DFT results

Calculations on the etch step (*Si)SiI3 + H(g) → *Si• + SiHI3(g) (H• breaking the last Si-Si back bond) on Si(111) with a full layer of H, one on each top Si atom (cell area 1.15 nm²) with RPBE//r²SCAN+rVV10 (remark: not checked against measurements) yield an adsorption energy before reaction (negative if bound) of 0.07 eV, a reaction energy (from the separated reactants to the separated products) of -1.79 eV, a reaction energy (from the separated reactants to the adsorbed products, before desorption) of -1.58 eV and a desorption energy of the gaseous product of -0.20 eV.